{"compound": "triclinic MgTi14O25", "space_group": "P1", "method": "r2SCAN+U", "remark": "the magnetic order is undecided", "net magnetization [μB/atom]": 0.00}